tetragonal CdSiP₂ in I-42d / DFT (r2SCAN) (remark: without LO-TO splitting) / maximum zone-center phonon frequency (no LO-TO splitting) 477 cm^-1
trigonal Mg₅CaP₄ in P-3m1 / DFT (r2SCAN) (remark: without LO-TO splitting) / maximum zone-center phonon frequency (no LO-TO splitting) 357 cm^-1
rhombohedral AlCuPdBa in R3m / hybrid DFT (HSE06) (remark: without LO-TO splitting) / maximum zone-center phonon frequency (no LO-TO splitting) 274 cm^-1
tetragonal Bi₂Ba₅OSe in P4/mmm / hybrid DFT (HSE06) (remark: without LO-TO splitting) / maximum zone-center phonon frequency (no LO-TO splitting) 209 cm^-1
orthorhombic AlV₂ in Cmcm, (010) plane strained biaxially by +3%, remaining dimensions unchanged / hybrid DFT (HSE06) (remark: without LO-TO splitting) / maximum zone-center phonon frequency (no LO-TO splitting) 355 cm^-1
trigonal Al₂Cd₂Se₅ in P-3m1 / SevenNet-l3i5+D3(BJ) (machine-learned potential) (remark: without LO-TO splitting) / maximum zone-center phonon frequency (no LO-TO splitting) 452 cm^-1
rhombohedral As₂S₂Se in R-3m / r²SCAN+D3(BJ) (remark: without LO-TO splitting) / maximum zone-center phonon frequency (no LO-TO splitting) 331 cm^-1
tetragonal CuAg₂Mo₂ in I4mm, uniaxial strain ε = +2.4% along [001] / DFT-PBEsol (remark: without LO-TO splitting) / maximum zone-center phonon frequency (no LO-TO splitting) 219 cm^-1